formula & space group & system & theory & remark & maximum zone-center phonon frequency (no LO-TO splitting) [cm-1] \\
\hline
orthorhombic BaCaCu$_{4}$Si$_{4}$ & Cmmm, no. 65 & on the lattice of BaCaAu4Si4 & MACE-MPA-0 (machine-learned potential) & without LO-TO splitting & 289 \\
rhombohedral CdZn$_{6}$S$_{7}$ & R3m, no. 160 & - & Stillinger-Weber (force field) & without LO-TO splitting & 466 \\
rhombohedral BaSrBiSbO$_{6}$ & R3, no. 146 & - & LC-ωPBE & without LO-TO splitting & 756 \\
Sc2TiGaO & P4/mmm & - & DFT-HSE06 & without LO-TO splitting & 607 \\